Calculated properties

hybrid DFT (HSE06) run on monoclinic HfO2 (P21/c), pair made of a Lu substitutional on Hf and a La substitutional on Hf (remark: shallow levels aren't counted) finished: most negative stable charge state = -2 e